Computed values

Sr2CN2H2 (P-3m1) by rev-vdW-DF2 -> formation energy -0.80 eV/atom
intermetallic TaW2 (Fd-3m) by RPA@r2SCAN -> formation energy 0.10 eV/atom
intermetallic PdNi2Co2In (P3m1) by PBEsol -> formation energy 0.07 eV/atom
TaWCo6 (I4mm) by SevenNet-0 (machine-learned potential) -> formation energy -0.14 eV/atom
intermetallic Zr2Ga3 (Cmcm) by HSE06 -> formation energy -0.63 eV/atom
tungsten gallium carbide W2GaC (R3m) by PBEsol -> formation energy 0.02 eV/atom
manganese iridium aluminum boride Mn2IrAl2B2 (Cmmm) by PBEsol -> formation energy -0.61 eV/atom
lutetium gold arsenide LuAu3As2 (C2/m) by PBEsol -> formation energy -0.33 eV/atom
Zr2N2Te (Immm) by HSE06 -> formation energy -1.60 eV/atom
ordered In1.5Al0.5NAs (P3m1) by PBEsol -> formation energy 0.05 eV/atom
barium cobalt zinc selenide Ba2CoZnSe6 (Fm-3m) by SOGGA11 -> formation energy -0.70 eV/atom
Zr3Te2Se (C2/m) by BEEF-vdW -> formation energy -0.95 eV/atom
RuZrNbN2 (R3m) by HSE06 (remark: doubtful: it includes the strain energy of another functional's geometry) -> formation energy -0.88 eV/atom
ruthenium cobalt silicide RuCo3Si8 (Cmmm) by r2SCAN+rVV10 (remark: doubtful: it includes the strain energy of another functional's geometry) -> formation energy -0.37 eV/atom
scandium titanium arsenide Sc2TiAs3 (I4/mmm) by PBEsol -> formation energy -1.22 eV/atom
intermetallic AgW3 (Fm-3m) by PET-OMat-S (machine-learned potential) -> formation energy 0.66 eV/atom